DFT results

| Formula | Space group | Method | Remark | ΔE relative to Pbam [meV atom⁻¹] |
|---|---|---|---|---|
| cadmium tin oxide Cd2SnO4 | C2/m | SCAN+rVV10 | doubtful: it includes the strain energy of another functional's geometry | 92.48 |